Simulation summary

When a N substitutional on Se in ordered GeSe0.5S0.5 [P2_1/m, No. 11] (in the growth that favours it most) is calculated with r²SCAN+rVV10 with HSE06 band edges, the defect formation energy at mid-gap is 1.61 eV.